[HSE06+rVV10 on r2SCAN+rVV10 geometries] one Ta atom on a free-standing h-BN sheet, one layer thick, with a 21.8° grain boundary built from 5-7 dislocation cores with B-B bonds, at the site where it settles coming from above, 96 atoms per repeat unit of the sheet (remark: the cell has a second, opposite boundary): HOMO energy relative to the vacuum level on the atom's side = -4.24 eV, E_LUMO − E_vac (atom side) = -2.72 eV
[HSE06 + Boltzmann transport with a constant relaxation time] Ca2LiSi3 in Pnnm, r2SCAN-relaxed structure, c < a < b (remark: the same calculation in r2SCAN missed its lab check on Hall coefficients for a constant mean free path; so anisotropic that a polycrystal's value can lie far from the mean; numerically unsure, as it hardly conducts in one direction): ordinary low-field Hall coefficient RH for B ∥ a at 295 K (negative for electrons) = 5.43 ×10⁻¹⁰ m³/C, ordinary Hall coefficient R0 at 295 K in a weak field parallel to b (negative for electron-like carriers) = 11.6 ×10⁻¹⁰ m³/C, ordinary weak-field Hall coefficient at 295 K with the field along the c axis (negative for electron-like carriers) = 14.9 ×10⁻¹⁰ m³/C, orientationally averaged weak-field ordinary Hall coefficient at 295 K = 10.6 ×10⁻¹⁰ m³/C
[HSE06 hybrid DFT] F on O's site in amorphous InGaZnO4 of low density (5.53 g/cm³), at an O site originally bonded to Ga at 1.90 Å, Zn at 2.02 Å, In at 2.11 Å, Zn at 2.12 Å (remark: a learned potential made the glass; not checked against measurements; one site in one model; the ion has left its site, so it's more like an interstitial near a neutral vacancy; includes a lasting rearrangement of the glass): charge-state transition level (1-/1+) under the CBM = -0.38 eV
[CCSD(T)//ωB97X-D3(BJ)] dissociation of GeBrI2 into GeBrI and I in the gas phase (remark: not checked against measurements): bond dissociation energy at 0 K = 0.91 eV
[r2SCAN meta-GGA] the Σ3 (44-5)/(-2-27)[1-10] asymmetric tilt grain boundary in fcc Ir (remark: not checked against measurements): separation work = 4.57 J/m^2
[ωB97M-V//r2SCAN+rVV10] GaEt3 adsorbed on Si(100)-(2×1), with one H on each dimer atom, molecular adsorption, coverage 0.85 nm⁻² (remark: not checked against measurements): adsorption energy E_ads (negative = exothermic) = -0.72 eV
[rev-vdW-DF2] Cl in place of one Si atom in the top plane of the Co/Si-terminated CoSi(100) surface, Cl relaxes off the site (remark: this method missed its lab check on pure metals; reference state: run without spin, though it may be magnetic): solute segregation energy (zero at the corresponding site 4.4 Å deep, negative where this site is more stable) = -4.38 eV
[r2SCAN+rVV10 with PBEsol's Born charges and ε∞] rutile TiO2 with 1 Ti replaced by Mg and 1 by W in a supercell of 8 formula units, lowest-energy ordering found, stress-free lattice, symmetry P1, ideal rutile axes chosen so that a ≤ b, single domain, mechanically clamped response at 0 K (remark: this method missed its lab check; the cell is polar, so this may be a frozen ferroelectric's response; undoped rutile TiO2 comes out much too soft): mean static relative permittivity = 89.9, εa(0) = 89.5, static relative permittivity along the b axis = 103, static dielectric constant along c = 77.6
[rev-vdW-DF2] adsorbed F atom on Si-terminated t-MoSi2(112) (remark: this method missed its lab check): E_ads (negative if bound) = -5.61 eV, formation energy relative to HF(g) and H2(g) = -1.72 eV
[transition-state theory on r2SCAN+rVV10 (no better than guessing on published processes)] bare Mo(110) versus amorphous HfO2 with 6.7 OH per nm², initial uptake of MoCl5 after the inhibitor butanal (100 Pa; a full layer wherever it stays), precursor at 10 Pa (remark: this method missed its lab check on sticking probabilities; first steps on ideal surfaces, not a film's selectivity; one patch of a glass that a learned potential made; this approach missed its lab check on selectivity; uptake on HfO2 is rough; uptake on Mo(110) is rough): log10 of the uptake rate ratio of Mo(110) to HfO2 at 250 °C = -0.6
[ωB97X-D3(BJ)] TiI4 + AlH(CH3)2 → TiHI3 + Al(CH3)2I (gas-phase ligand exchange): internuclear separation of the reacting Ti–I bond in the first reactant = 2.49 Å, Mayer's bond order for the reacting titanium-iodine bond in the first-listed reactant = 1.33, Hirshfeld charge of Ti in the first reactant = 0.17 e, Al–H bond length (reacting bond, second reactant) = 1.59 Å, Mayer bond order (MBO) of the reactive Al–H bond in the second reactant = 0.94, charge on the aluminum centre in the second reactant by Hirshfeld partitioning = 0.55 e
[rev-vdW-DF2//r2SCAN+rVV10] amorphous SiO2 with 4.1 OH/nm², reaction O-H* + SiH2(NHtBu)2 → O-SiH2(NHtBu)* + tBuNH2 (first ligand exchange), periodic surface cell, 1.45 nm² (remark: not checked against measurements; one patch of a glass that a learned potential made): E_ads of the unreacted molecule (negative = bound) = -1.16 eV, reaction energy with both reactants and products at infinite separation = -0.85 eV, reaction energy from separated reactants to separated products, best site found = -1.32 eV, product-complex energy relative to the separated reactants (products adsorbed, not yet desorbed) = -1.33 eV, energy needed to release the adsorbed product into the gas phase = 0.48 eV